Calculated properties

r2SCAN on r2SCAN+rVV10 geometries gives the adsorbed product of the step O-H* + Ta(NtBu)(NEt2)3 → O-Ta(NtBu)(NEt2)2* + HNEt2 on hydroxylated monoclinic HfO2(001), with 7.6 bridging OH per nm² (coverage 0.95 per nm²) (remark: the product may have lower forms) a vacuum-level shift upon adsorption (vs. the adsorbate-free surface) of -0.50 eV. r2SCAN on r2SCAN+rVV10 geometries predicts that intact adsorbed AsH3 on bare AlN (101̄0) substrate (surface coverage 1.08 nm⁻²) (remark: at best metastable, as a reacted form is lower) has a vacuum-level shift upon adsorption (vs. the adsorbate-free surface) of -0.65 eV. r2SCAN on r2SCAN+rVV10 geometries gives reacted MoF6 (turned into F6MoO (with O from the slab, on Ga)) on GaN(0001), with OH on three in four of the top Ga atoms and H2O on the rest (coverage 0.95 per nm²) (remark: the slab has an unscreened polarization field; the surface is metastable, as it has a lower form; other products may be lower) a vacuum-level shift upon adsorption (vs. the adsorbate-free surface) of 0.89 eV. r2SCAN on r2SCAN+rVV10 geometries gives intact adsorbed SiMe3Cl on bare alpha-Al₂O₃ (11̄02) (surface coverage 0.82 nm⁻²) (remark: at best metastable, as a reacted form is lower) a vacuum-level shift upon adsorption (vs. the adsorbate-free surface) of -0.74 eV. r2SCAN on r2SCAN+rVV10 geometries predicts that the adsorbed product of the step O-H* + Ta(NtBu)(NEt2)3 → O-Ta(NtBu)(NEt2)2* + HNEt2 on hydroxylated monoclinic ZrO₂(001) surface (7.5 bridging OH/nm²) (surface coverage 0.93 nm⁻²) (remark: the product may have lower forms) has a vacuum-level shift upon adsorption (vs. the adsorbate-free surface) of -0.39 eV. r2SCAN on r2SCAN+rVV10 geometries gives intact adsorbed Al(NEt2)3 on α-cristobalite SiO₂(101) surface with 4.9 single silanol groups per nm² (surface coverage 0.61 nm⁻²) (remark: at best metastable, as a reacted form is lower) a vacuum-level shift upon adsorption (vs. the adsorbate-free surface) of -0.45 eV. r2SCAN on r2SCAN+rVV10 geometries predicts that reacted HfCp(NMe2)3 (turned into C11H24HfN3 (with H from the slab, on O)) on OH- and H-passivated Ge(100)-2×1 (one of each per dimer, OH lining one side of the row and H the other) (surface coverage 0.78 nm⁻²) (remark: other products may be lower) has a vacuum-level shift upon adsorption (vs. the adsorbate-free surface) of -0.54 eV. r2SCAN on r2SCAN+rVV10 geometries predicts that intact adsorbed HNMe2 on OH- and H-passivated Si(100)-2×1 (one of each per dimer, OH lining one side of the row and H the other) (surface coverage 0.85 nm⁻²) (remark: the surface is metastable, as it has a lower form) has a vacuum-level shift upon adsorption (vs. the adsorbate-free surface) of -0.40 eV. r2SCAN on r2SCAN+rVV10 geometries predicts that intact adsorbed NH3 on bare Si0.5Ge0.5(100), with buckled dimers (p(2×2)) (coverage 0.82 per nm²) (remark: one random arrangement of the alloy) has a vacuum-level shift upon adsorption (vs. the adsorbate-free surface) of -0.78 eV.